DFT results

With r2SCAN+rVV10, we obtain for Ti(OiPr)4 adsorbed on bare monoclinic HfO2(-111) (coverage 0.57 per nm², intact) a minimum O-Hf distance between adsorbate O and surface Hf of 2.23 Å, a minimum Ti-O distance between adsorbate Ti and surface O of 1.97 Å, a maximum change in Ti–O bond length upon adsorption of 0.151 Å and a maximum change in C–O bond length upon adsorption of 0.038 Å.